DFT results

DFT-r2SCAN gives Ti2Mo2C3 [C2/m] a bulk modulus of 238 GPa. r2SCAN+U+rVV10 predicts that NiAl2S4 [P-3m1] has a bulk modulus of 45 GPa. DFT-r2SCAN gives TiNb2C3 [Immm] a bulk modulus of 297 GPa. r2SCAN+rVV10 predicts that AgCuCdSnSe4 [I-4] has a bulk modulus of 58 GPa. DFT-r2SCAN predicts that MnNbO4 [P-1] has a bulk modulus of 163 GPa. DFT-PBEsol gives ordered TiGe1.5Si0.5 [Pmma] a bulk modulus of 124 GPa. DFT-r2SCAN predicts that Zr6Ti4Al3Sb3 [P-62m] has a bulk modulus of 117 GPa. DFT-r2SCAN predicts that Ag3AuCd [Cm] has a bulk modulus of 106 GPa. DFT-r2SCAN gives Y4Pt3Si [Pmm2] a bulk modulus of 105 GPa. DFT-r2SCAN predicts that NaTa2N3 [P-3m1] has a bulk modulus of 176 GPa. DFT-r2SCAN gives Cu8Zn2Si [C2/m] a bulk modulus of 153 GPa. DFT-r2SCAN predicts that CoFeTi4S8 [P-1] has a bulk modulus of 75 GPa.